{"formula": "F-terminated Si(100)-(2×1), one F per dimer atom", "case": "etch step (*Ge)(*Si)SiF2 → the surface without it + SiF2(g) (SiF2 leaving; once the site has reacted with 1 F2; Ge in place of one of the site's Si neighbours), surface area of 1.18 nm² per cell", "xc": "r2SCAN+rVV10", "ΔZPE of reaction with the products at infinite separation [eV]": -0.11}
{"formula": "gaseous ZrCl2(NEtMe)⁻", "case": "anion of: dichloro(ethylmethylamido)zirconium", "xc": "ωB97M-V//ωB97X-D3(BJ)", "spin degeneracy of the electronic ground state": 1}
{"formula": "bixbyite In2O3", "sg": "Ia-3", "case": "interstitial H next to interstitial O, charge 0, spin 1/2, about C1 symmetry, nucleus: In with 6 O at 2.17 to 2.24 Å, 2.64 Å from the atom with the most spin", "xc": "r2SCAN on HSE06 geometries", "remark": "this charge is never the stable one; the isotropic part lacks core polarization", "isotropic hyperfine coupling constant a_iso for ¹¹⁵In [MHz]": -43.0, "axial hyperfine parameter b for indium-115 (with A∥ = a + 2b) [MHz]": -1.78}
{"formula": "HNMe2 adsorbed on hydroxylated monoclinic HfO2(001), with 7.6 bridging OH per nm²", "case": "molecular adsorption, coverage 0.95 nm⁻²", "xc": "r2SCAN+rVV10", "remark": "not checked against measurements", "E_slab+ads − E_slab − E_ads,free [eV]": -1.20}
{"formula": "[Ti(C₆H₈N₃O₂)(OH)₃] in water", "case": "distorted octahedral, singlet, ligand bound by 1 amine N, 1 carboxyl O and 1 ring N, protonated at ring N; ligand, in any protonation state: L-histidinate", "xc": "B3LYP-D4/C-PCM with no outer waters", "d(Ti–O_carboxyl) [Å]": 2.066, "Ti–N(amine) bond length [Å]": 2.228, "Ti–N(ring) distance [Å]": 2.263, "length of the shortest Ti–OH bond [Å]": 1.837, "d_max(Ti–OH) [Å]": 1.860}
{"formula": "Si0.5Ge0.5(100)-(2×1), with one H on each dimer atom, after adsorbing 3.3 HF per nm²", "case": "1.23 nm² cell", "xc": "r2SCAN+rVV10", "remark": "a rebuilt layer, which a real surface needn't reach; from a provisional projection; one random arrangement of the alloy", "H-Ge ICOHP (avg.), added H attached to 1 Ge [eV]": -6.01, "mean BO(H–Ge) by ICOBI, added H bonded to 1 Ge": 0.94}
{"formula": "Al₂O₃ (amorphous, 7.2 surface OH per nm²)", "case": "Br atom (bonded to Al of the surface) of reacted SiBr4 (split into Br3HOSi (with OH from the slab, with no bond to the surface) and Br (on Al)), coverage 0.90 × 10¹⁴ cm⁻²", "xc": "r2SCAN+rVV10", "remark": "one small patch, and a learned potential made the glass; the surface is metastable, as it has a lower form; other products may be lower", "adsorbate–substrate bond distance d(Br–Al) [Å]": 2.30, "perpendicular height above the outermost heavy atom of the adsorbate-free substrate [Å]": 0.4}
{"formula": "(100) slab in vacuum with 5 cation layers cleaved from bulk rock-salt AlN (space group Fm-3m)", "case": "before adsorption", "xc": "r2SCAN+rVV10", "remark": "not checked against measurements", "surface energy (mean of both faces) [J/m2]": 1.81, "total energy minus that of bulk wurtzite (B4, P63mc) [meV per cation]": 656.1, "energy of the crystal that it was cut from relative to the bulk wurtzite (P63mc) phase [meV per cation]": 289.1, "absolute vacuum-level difference between the two surfaces [eV]": 0.00}